Calculated properties

Q: What does PBEsol ΔSCF on r2SCAN+rVV10 geometries give for a surface Co atom (bonded to 9 Co, and to Cl of the adsorbate; level with the adsorbate-free surface's top heavy atom; one of 3 alike) beside the adsorbed product of the step WCl5 → WCl4* + Cl* on adsorbate-free Co (0001) facet (coverage 1.19 per nm²) (remark: its lab check passed, but had no case like this; the program warned about the relaxation's electronic state; the product may have lower forms; about the mean of a spin-split line)?
A: The cobalt 2p3/2 core-electron binding energy shift (ΔCEBE) from the same level in the substrate is -0.23 eV.

Task: estimate the DFT-r2SCAN result for cleavage along a (001) plane doped with V at Mo sites in MoSi₂ (I4/mmm) (C11b structure, 2.44 V per nm² or 1 per 4 primitive cells of the plane, neutral cell, cut between atomic planes 1.33 Å apart, with Si outermost on both sides, with V on the relaxed surface after cleaving).
Answer: Bader charge on V 0.85 e, minimum V-Si distance 2.532 Å, signed perpendicular distance Δz of V above the outermost atom of the host -1.14 Å and μ(V) 0.88 μ_B